Calculations on the transition state of the gas-phase ligand exchange SiBr4 + GeH4 → SiHBr3 + GeH3Br (singlet path) with ωB97X-D3(BJ) yield a length of the Si-Br bond being cleaved of 2.35 Å, an order of the breaking silicon-bromine bond from Mayer analysis of 0.85, a length of the Ge-H bond being cleaved of 1.78 Å, an order of the breaking germanium-hydrogen bond from Mayer analysis of 0.38, a bond-forming Si···H distance of 1.59 Å and a Mayer's bond order for the nascent silicon-hydrogen bond of 0.55.
With ωB97X-D3(BJ), we obtain for the transition state of the gas-phase ligand exchange WBr5 + SiH2Cl2 → WBr4Cl + SiH2BrCl (doublet path) a bond-forming Si···Br distance of 2.54 Å and a Mayer's bond order for the nascent silicon-bromine bond of 0.62.
With B3LYP-D4/C-PCM, we obtain for the second transition state in the aqueous cleavage of the Si-Br bond of Si(SiH3)3-Br (a cluster model of silicon after a halogen's etch) by water (6 further explicit waters, in pure water, associative path; at this point: Si-Br breaks and H transfer) a distance between the central Si and the leaving Br of 2.979 Å and an absolute value of the imaginary frequency of 394 cm⁻¹.
With ωB97X-D3(BJ), we obtain for the transition state of the gas-phase ligand metathesis of ScBr3 with SiH2Cl2 yielding ScHBr2 and SiHBrCl2 (reaction step 1 of 2 on the singlet potential energy surface) a Si-Br bond distance (bond that forms during the reaction) of 2.49 Å and a Mayer bond order for the silicon–bromine bond established in the course of the reaction of 0.68.